Simulation summary

* LiCaMg3N3 (space group R3m): r2SCAN+rVV10 mass density 2.82 g cm⁻³, energy above the convex hull of competing phases 9 meV/atom, cohesive energy Ec 3.90 eV/atom
* K2Sc6Te9 (space group P-62m): r2SCAN+rVV10 mass density 4.69 g cm⁻³, energy above the convex hull of competing phases 26 meV/atom, cohesive energy Ec 4.36 eV/atom, density of states at the Fermi level 0.40 per eV per atom
* KNaIn2Te4 (space group P4/mcc): r2SCAN+rVV10 mass density 5.16 g cm⁻³, cohesive energy Ec 2.98 eV/atom
* Si(CN2)2 (space group P-4n2): r2SCAN meta-GGA mass density 1.47 g cm⁻³, cohesive energy Ec 5.79 eV/atom
* Ba5Sr12ZnFe12N24 (space group P1): r2SCAN meta-GGA mass density 4.66 g cm⁻³, energy above the convex hull of competing phases 53 meV/atom, cohesive energy Ec 4.40 eV/atom
* NaLaTiO4 (space group P4/nmm): r2SCAN meta-GGA mass density 4.92 g cm⁻³, energy above the convex hull of competing phases 4 meV/atom, cohesive energy Ec 6.24 eV/atom
* KZr10O2N9 (space group R-3m): r2SCAN meta-GGA mass density 6.73 g cm⁻³, energy above the convex hull of competing phases 29 meV/atom, cohesive energy Ec 6.91 eV/atom, density of states at the Fermi level 0.30 per eV per atom
* Ge4Te3S (space group P2/c): r2SCAN+rVV10 mass density 5.70 g cm⁻³, energy above the convex hull of competing phases 79 meV/atom, cohesive energy Ec 3.40 eV/atom
* Hf2Zr4Ru5Pt2 (space group P4/m): r2SCAN meta-GGA mass density 11.87 g cm⁻³, energy above the convex hull of competing phases 106 meV/atom, cohesive energy Ec 6.78 eV/atom, density of states at the Fermi level 0.32 per eV per atom
* Y4Zr3N8 (space group P4_132): r2SCAN meta-GGA mass density 5.74 g cm⁻³, energy above the convex hull of competing phases 46 meV/atom, cohesive energy Ec 6.66 eV/atom
* BaAgP (space group P63/mmc): r2SCAN meta-GGA mass density 5.84 g cm⁻³, energy above the convex hull of competing phases -64 meV/atom, cohesive energy Ec 3.65 eV/atom
* BaSc2Hf4Se12 (space group P-31m): r2SCAN+rVV10 mass density 5.98 g cm⁻³, energy above the convex hull of competing phases 19 meV/atom, cohesive energy Ec 5.42 eV/atom
* BaSiP2 (space group C2/c): r2SCAN meta-GGA mass density 3.80 g cm⁻³, energy above the convex hull of competing phases -16 meV/atom, cohesive energy Ec 4.26 eV/atom
* Th2NiPtSn2 (space group P-4m2): r2SCAN+rVV10 mass density 10.75 g cm⁻³, energy above the convex hull of competing phases 9 meV/atom, cohesive energy Ec 6.05 eV/atom
* Sr2AgO3 (space group Immm): r2SCAN meta-GGA mass density 5.85 g cm⁻³, energy above the convex hull of competing phases -10 meV/atom, cohesive energy Ec 4.61 eV/atom, density of states at the Fermi level 0.10 per eV per atom
* LiBaCuS2 (space group Fddd): r2SCAN meta-GGA mass density 4.61 g cm⁻³, energy above the convex hull of competing phases 17 meV/atom, cohesive energy Ec 4.17 eV/atom
* Ga3Te2S (space group C2/m): optB86b-vdW mass density 4.90 g cm⁻³, energy above the convex hull of competing phases 26 meV/atom
* AlB2-type YB2 (space group P6/mmm): r2SCAN+rVV10 mass density 5.06 g cm⁻³, cohesive energy Ec 6.30 eV/atom, density of states at the Fermi level 0.285 per eV per atom [expt.: density = 5.07 g/cm³ (AlB2 type, X-ray density)]
* Cs2La3Y3Ge5Se7 (space group P1): r2SCAN meta-GGA mass density 4.95 g cm⁻³, energy above the convex hull of competing phases 151 meV/atom, cohesive energy Ec 4.60 eV/atom, density of states at the Fermi level 0.15 per eV per atom
* ScNiAl (space group Pnma): r2SCAN meta-GGA mass density 4.59 g cm⁻³, energy above the convex hull of competing phases -15 meV/atom, cohesive energy Ec 4.74 eV/atom, density of states at the Fermi level 0.45 per eV per atom
* Ca4TiSnGe4F30 (space group R-3): r2SCAN meta-GGA mass density 3.37 g cm⁻³, energy above the convex hull of competing phases 8 meV/atom, cohesive energy Ec 4.73 eV/atom
* ThOs4Sb12 (space group Im-3): r2SCAN+rVV10 mass density 10.10 g cm⁻³, energy above the convex hull of competing phases -14 meV/atom, cohesive energy Ec 4.59 eV/atom
* NiCoO2 (space group R-3m): r2SCAN+U mass density 6.38 g cm⁻³, energy above the convex hull of competing phases 341 meV/atom, density of states at the Fermi level 0.22 per eV per atom
* V3Ni10Al (space group C2/m): r2SCAN meta-GGA mass density 8.24 g cm⁻³, energy above the convex hull of competing phases 42 meV/atom, cohesive energy Ec 4.84 eV/atom, density of states at the Fermi level 0.56 per eV per atom